First-principles data

compound; functional; interatomic distance R(Ti-Si) of the newly created bond in the first product [Å]; Mayer bond order of the new Ti-Si bond in the first product; Hirshfeld charge of Ti in the first product [e]; Si-C distance (new bond, second product) [Å]; MBO of the newly formed Si–C bond in product 2; Hirshfeld charge on Si in the second product [e]
gas-phase silylation Ti(CH3)2Cp2 + Si2H6 → Ti(SiH3)(CH3)Cp2 + SiH3CH3; ωB97X-D3(BJ); 2.49; 0.83; 0.23; 1.87; 1.10; 0.31